First-principles data

compound, space group, case, method, remark, result, measured
Au3Cu, C2/m, -, LDA, -, density of states within about 0.4 eV of the Fermi level 0.257 states/eV per atom, -
Sn3As2Se6, P-3, -, HISS, -, calculated widest gap near the Fermi level 0.520 eV; calculated gap between filled and empty levels 0.520 eV, -
NiAg2Cu4, R3m, "(11-20) surface, film 5.3 angstroms in thickness", GGA-PBEsol, -, work function 4.44 eV, -
TiCoSi, P31m, "Re substituting for Si (next to 6 Co and 3 Ti), 1 in 9", PET-OMAD-S (machine-learned potential), -, substitution energy 2.73 eV, -
Pd8AuIn2, Immm, "(001) surface, 12.0 Å film", r2SCAN+SOC, -, density of states within about 0.2 eV of the Fermi level 0.677 states/eV per atom, -
Sn6Te2Se3, C2, -, MS0, doubtful: it includes the strain energy of another functional's geometry, energy of mixing from Sn6Se5 and Sn6Te5 in the C2/m structure -0.827 meV/atom, -
Ta2WTiC4, I-4m2, "(100) surface, film 11.0 angstroms in thickness", r²SCAN, -, work function 3.66 eV, -
LaScZn4, F-43m, "neutral Sc on the La site (Sc_La), vs. pure elements, 24 atoms/cell", HSE, doubtful: it includes the strain energy of another functional's geometry, formation energy -0.07 eV, -
Ca5Pd4Ag, P4/mmm, "(101) surface, film 13.7 angstroms in thickness", r2SCAN+D3(BJ)-ATM, -, work function 3.38 eV, -
GeO, Pmn2_1, -, SevenNet-0 (machine-learned potential), doubtful: it includes the strain energy of another functional's geometry, formation energy -1.18 eV/atom, "GeO (phase not stated): formation enthalpy -62.6 kcal/mol (298.15 K, brown form)"
Si4CGe3, Pmm2, "P at the Si position (P_Si) (site 8 of 8), 12.5% P doping", MVS, -, density of states within about 0.4 eV of the Fermi level 0.083 states/eV per atom, -
Cr23C6, Fm-3m, "W at the Cr position (W_Cr) (12-fold site), 1 in every 23 substituted", MS0, -, substitution energy 0.62 eV, -
TbNi2Ge2, I4/mmm, -, HSE, -, calculated band gap 0.00 eV, -
A15 Nb3Ge, -, "Pb at the Ge position (Pb_Ge), 1 in every 8 substituted", AM05, doubtful: it includes the strain energy of another functional's geometry, substitution energy 1.70 eV, -
ordered CdS0.4Te0.6, Imm2, "(100) surface, film 8.8 angstroms in thickness", GAM, -, electron affinity 3.89 eV, -
A15 Nb3Sn, -, "Ca at the Nb position (Ca_Nb), 1 in every 24 substituted", GGA-PBEsol, -, density of states within about 0.4 eV of the Fermi level 1.065 states/eV per atom, -
Ti5Pt4Pd, P4/mmm, -, r²SCAN, -, density of states within about 0.4 eV of the Fermi level 0.986 states/eV per atom, -
TiAl5, C2/m, "(010) surface, film 12.8 angstroms in thickness", r²SCAN, -, density of states within about 0.2 eV of the Fermi level 0.520 states/eV per atom, -
EuAl2Ge2, P-3m1, "(11-20) surface, film 8.4 angstroms in thickness", GGA-PBEsol, -, magnetic moment 1.40 μB/atom, -
CaGeSeO6, P312, -, GGA-PBEsol, doubtful, hole mass (harmonic mean over directions) 5.513 m_e, -
Sr2Zn2BiAsF2, Imma, -, HSE, -, density 6.104 g/cm³; mean distance to the nearest neighbour 2.575 Å; lattice constant a 6.007 Å; lattice constant b 6.040 Å; lattice constant c 18.83 Å; mean distance from Bi to its 4 nearest neighbours 2.798 Å, -
Mg4Au2In, R-3m, "(10-11) surface, 4.0 Å film", r2SCAN+SOC, -, calculated band gap 0.00 eV, -
NbMoAlC, P6_3mc, "neutral Al on the Nb site (Al_Nb), vs. pure elements, 32 atoms/cell", PET-MAD-S 1.6 (machine-learned potential), -, formation energy 1.25 eV, -
Co4PdSe8, I-4m2, "neutral Co monovacancy (V_Co), supercell of 26 atoms", r²SCAN, -, density of states within about 0.4 eV of the Fermi level 0.521 states/eV per atom, -
MgRuNiGa, F-43m, "(110) surface, film 6.3 angstroms in thickness", HISS, -, density of states within about 0.2 eV of the Fermi level 0.466 states/eV per atom, -
FeZn2, I41/amd, "(001) surface, 10.9 Å film", HSE, doubtful: it includes the strain energy of another functional's geometry, surface energy 1.55 J/m2, -
SrCuS2, Cmcm, "(001) surface, film 6.8 angstroms in thickness", GGA-PBEsol, -, density of states within about 0.2 eV of the Fermi level 0.855 states/eV per atom, -
Ge2Mg2S3Te, Cm, -, HSE, -, calculated band gap 1.33 eV, -
K2SCl4Br2, I4/m, -, GGA-PBEsol, without LO-TO splitting, highest zone-center phonon 346 cm-1, -
In7P3As4, R3, "Sn at the As position (Sn_As) (site 2 of 2), 1 in every 8 substituted", r²SCAN, doubtful, substitution energy 1.78 eV, -
Zr9Mo3PdRh5, P-31m, middle pair, GGA-PBEsol, -, density of states within about 0.4 eV of the Fermi level 0.616 states/eV per atom; interaction energy of the pair (negative for attraction) -0.077 eV, -
wolframite-type NiMoO4, P2/c, "Pd substituting for Ni, 1 in 4", HSE, -, largest spin moment on one atom 1.719 μB, -